Calculated properties

| Formula | Symmetry | Case | Method | Result |
|---|---|---|---|---|
| Sr3Pd3Si | P-1 | neutral silicon self-interstitial, 28-atom cell | PBEsol | density of states N(E) averaged over approximately E_F ± 0.4 eV 0.499 states/eV per atom |
| PtSSe | - | tellurium atom occupying a selenium lattice site (site 2 of 3) in a sheet, 1 in 9 | r2SCAN | ΔE_sub 0.2 eV |